Crystal & Symmetry & Theory & Result \\
\hline
monoclinic CaGe2NbO7 & C2, No. 5 & r2SCAN & electron effective mass m_n* (density of states) 7.8 m0; effective density of states for electrons at T = 300 K 5.4e+20 per cm³; energy offset of the next same-spin conduction band 0.08 eV; energy distance to the bottom of the conduction band of opposite spin 0.36 eV; hole effective mass 13 m0; m_h* (DOS) 11 m0 \\
LaYS2F2 & P4mm & r2SCAN & electron effective mass m_n* (density of states) 0.51 m0; effective density of states for electrons at T = 300 K 9.1e+18 per cm³; E_CB2 − E_CB1 1.41 eV; hole effective mass 1.4 m0; m_h* (DOS) 3.3 m0; VB effective density of states at 300 K 1.5e+20 per cm³ \\
CsRb2K3F6 & C2/m & r2SCAN & electron effective mass m_n* (density of states) 0.50 m0; effective density of states for electrons at T = 300 K 8.8e+18 per cm³; E_CB2 − E_CB1 0.90 eV; hole effective mass 7.8 m0; m_h* (DOS) 10 m0; VB effective density of states at 300 K 8.1e+20 per cm³ \\
orthorhombic MnScInSe3 (manganese scandium indium selenide) & Cmcm, No. 63 & r²SCAN+rVV10 & electron effective mass m_n* (density of states) 2.9 m0; effective density of states for electrons at T = 300 K 1.2e+20 per cm³; energy offset of the next same-spin conduction band 0.00 eV; hole effective mass 0.72 m0; m_h* (DOS) 1.1 m0; VB effective density of states at 300 K 2.9e+19 per cm³ \\